DFT results

optB88-vdW//rev-vdW-DF2 run on formation of cyclo[CH2CH2CH2CHCH]* and H* from cyclo[CH2CH2CH2CH2CH]* on the Rh(100) facet (remark: not checked against measurements) finished: reaction energy at infinite separation of the adsorbed species = -0.39 eV
DFT (r2SCAN) run on wurtzite GaN in P63mc, In on Ga's site next to Si on Ga's site, charge +1, C1 symmetry, local vibrational mode: the 2nd highest of 7, mainly a stretch of N-Si finished: modal KE fraction (N neighbour, 1.77 Å from defect Si) = 0.59, fractional contribution of the defect's silicon atom to the kinetic energy of the mode = 0.23, angle between the c axis and the displacement of the defect Si atom = 75 °